Simulation summary

- GdNi2Al3 in P6/mmm: DFT-r2SCAN mean energy of a set of vacancies 1.57 eV
- Al5CuZr2 in P4/mmm: DFT-r2SCAN mean energy of a set of vacancies 1.42 eV
- InLa6Si2 in Immm: DFT-r2SCAN mean energy of a set of vacancies 1.25 eV
- Co2ZnSi in Fm-3m: DFT-PBEsol mean energy of a set of vacancies 0.50 eV
- La2CuSb4 in P-4m2: DFT-r2SCAN mean energy of a set of vacancies 1.41 eV
- Ge4Mg4Sr3 in Immm: DFT-r2SCAN mean energy of a set of vacancies 1.00 eV
- Ba2LiSr in P4mm: DFT-r2SCAN mean energy of a set of vacancies 0.74 eV
- CoLa4Sn8 in Pmm2: DFT-r2SCAN mean energy of a set of vacancies 1.25 eV
- purple plague (Al2Au): DFT-r2SCAN mean energy of a set of vacancies 1.75 eV
- Al2Fe3Th in P6/mmm: DFT-r2SCAN mean energy of a set of vacancies 2.06 eV
- Ge6Ir7Mn4 in Im-3m: DFT-r2SCAN mean energy of a set of vacancies 1.35 eV
- K2SrIn7 in Cmcm: DFT-r2SCAN mean energy of a set of vacancies 0.89 eV